According to DFT-HSE06, the F_{i}–Sc_{Si} center in 4H-SiC (4H polytype, charge +1, spin 1/2, on the quasi-cubic site of Si, about Cs symmetry, nucleus: Sc with 1 F at 1.88 Å, 4 C at 2.06 to 2.20 Å and 3 Si at 2.60 Å, part of the defect, 2.17 Å from the atom with the most spin) (remark: transition-metal guests' couplings missed their lab check) has a ⁴⁵Sc principal hyperfine coupling constant (smallest in magnitude) of -3.63 MHz, a ⁴⁵Sc A-tensor principal component of intermediate magnitude of 5.32 MHz, a principal ⁴⁵Sc hyperfine coupling constant (largest in magnitude) of 85.0 MHz and a core-polarisation contribution to A_iso(⁴⁵Sc) of -14.0 MHz.
According to DFT-HSE06, the Sc_{Zr}–Sc_{Zr} center in monoclinic ZrO2 (P2_1/c) (charge -1, spin 1/2, about C1 symmetry, nucleus: Sc with 7 O at 2.06 to 2.27 Å, part of the defect, 2.15 Å from the atom with the most spin) (remark: transition-metal guests' couplings missed their lab check; this charge is never the stable one) has a ⁴⁵Sc principal hyperfine coupling constant (smallest in magnitude) of -13.2 MHz, a ⁴⁵Sc A-tensor principal component of intermediate magnitude of -14.2 MHz, a principal ⁴⁵Sc hyperfine coupling constant (largest in magnitude) of -14.5 MHz and a core-polarisation contribution to A_iso(⁴⁵Sc) of 1.58 MHz.